Calculated properties

crystal; space group; system; method; result
Fr₂MnI₂Cl₄; No. 139; +1% equibiaxial strain in (001), other strain components zero; r²SCAN; "mean distance to the closest neighbouring atom 2.726 Å; shortest Mn–neighbor distance in the first coordination shell 2.281 Å; distance from Mn to its farthest first-shell neighbor 2.281 Å"
BeTe; No. 216; sheared by +2.25% between the [110] and [001] axes; r²SCAN; "mean distance to the closest neighbouring atom 2.438 Å; shortest Te–neighbor distance in the first coordination shell 2.438 Å; distance from Te to its farthest first-shell neighbor 2.467 Å"
Sc₆Al₂CN; No. 225; under uniaxial strain of +2.4% in the [111] direction, other dimensions fixed; r²SCAN; "mean distance to the closest neighbouring atom 2.420 Å; shortest Sc–neighbor distance in the first coordination shell 2.236 Å; distance from Sc to its farthest first-shell neighbor 2.251 Å"
Ti₂VSi₂; No. 127; under uniaxial strain of +1% in the [110] direction, other dimensions fixed; r²SCAN; "mean distance to the closest neighbouring atom 2.461 Å; shortest Ti–neighbor distance in the first coordination shell 2.508 Å; distance from Ti to its farthest first-shell neighbor 2.633 Å"